Calculated properties

1. NaCl-type ZnO with 8.33% Li and 8.33% Al substitution on the cation sublattice, relaxed lattice parameters and positions (zero stress), one Zn40Li4Al4O48 SQS, no configurational averaging: DFT (PBEsol) (remark: not checked against measurements) cell parameter a 4.232 Å
2. wurtzite AlN with As on 2.08% of the anion sites, stress-free, Al48N47As cell: r2SCAN meta-GGA (remark: not checked against measurements) cell parameter a 3.125 Å, unit-cell parameter c 5.009 Å
3. cubic NiSi2 (nickel disilicide) (No. 225): r2SCAN meta-GGA unit-cell edge length a 5.385 Å; vs experimental value: a = 5.407 Å (bulk)
4. layered hexagonal polymorph of Al0.75Sc0.25N (kept unbuckled) containing 4.17% silicon in its cation sublattice and 4.17% carbon in its anion sublattice, relaxed lattice parameters and positions (zero stress), one Al34Sc12Si2C2N46 SQS, no configurational averaging: r2SCAN+rVV10 (remark: not checked against measurements) cell parameter a 3.387 Å, unit-cell parameter c 4.268 Å
5. perovskite-phase CaTiO3 with 1 gallium and 1 tantalum co-substituted for titanium in every 8 formula units, stress-free P1 cell, most stable ordering found, pseudocubic frame with a ≤ b ≤ c: DFT (PBEsol) (remark: not checked against measurements) lattice parameter along the a axis 3.807 Å, b-axis length 3.822 Å, c-axis length 3.825 Å, cell volume per formula unit 55.63 Å3, average cation–anion–cation bond angle between linked octahedra 153.1 degrees, maximum lattice angle deviation from 90° 1.2 degrees
6. ZrS2 (P-3m1), 1T polytype: rev-vdW-DF2 unit-cell edge length a 3.656 Å, c-axis length 5.821 Å; vs experimental value: a = 3.662, c = 5.813 Å (octahedral coordination)
7. Zn0.67Mg0.33O:Ga with compensating cation vacancies, layered hexagonal with the layers fixed flat, cation-site fractions 4.17% Ga and 2.08% vacant, relaxed lattice parameters and positions (zero stress), one Zn29Mg16Ga2O48 SQS, no configurational averaging: r2SCAN meta-GGA (remark: not checked against measurements) cell parameter a 3.445 Å, unit-cell parameter c 4.336 Å
8. layered hexagonal (held flat) AlN with Be on 25% of the cation sites and Hf on 25% of the cation sites, stress-free, one quasi-random Al24Be12Hf12N48 cell: DFT-LDA (remark: not checked against measurements) cell parameter a 3.307 Å, unit-cell parameter c 4.309 Å